{"compound": "LaMg7Cu5", "space_group": "Imm2", "method": "r2SCAN", "interband ε2 (3 eV)": 8.6, "interband ε2 (5 eV)": 4.0}
{"compound": "orthorhombic LaIrIn2", "space_group": "Cmcm, no. 63", "method": "r2SCAN", "interband ε2 (3 eV)": 19, "interband ε2 (5 eV)": 9.2}
{"compound": "rock-salt YSb", "method": "r2SCAN+rVV10", "interband ε2 (3 eV)": 11, "interband ε2 (5 eV)": 12}
{"compound": "orthorhombic Mn3B4", "space_group": "Immm, no. 71", "method": "r2SCAN", "interband ε2 (3 eV)": 12, "interband ε2 (5 eV)": 8.8}